Calculated properties

With HSE06 with spin–orbit coupling, we obtain for electrons in Mg2Al2Se5 (space group P-3m1) a maximum S²σ/τ at 300 K for abs(S) ≥ 100 μV/K of 2.0 ×10¹⁰ W/(m K² s).

Calculations on BiLaBa3S6 (space group R-3c) with r²SCAN+rVV10 yield a √⟨u_c²⟩ of S at 298 K of 0.103 Å and a root-mean-square displacement of sulfur perpendicular to the c axis at 298 K of 0.110 Å.

Calculations on LaMn4Al8 (space group I4/mmm) with DFT (r2SCAN) yield a F_vib(50 K) of 42 meV/atom, a F_vib(100 K) of 41 meV/atom, a F_vib(200 K) of 29 meV/atom, a F_vib(298 K) of 7 meV/atom, a F_vib(600 K) of -101 meV/atom and a F_vib(1000 K) of -303 meV/atom.

Calculations on Hf7TiO16 (space group P1) with DFT (r2SCAN) yield a Raman shift of the strongest line of 150 cm-1, a percent area of the most intense Raman band of 6, a scattering efficiency of the most intense Raman band of 66 ×10⁻⁹ per cm per sr, a Raman efficiency summed over all modes of 1100 ×10⁻⁹ per cm per sr and an average electronic dielectric constant of 4.94.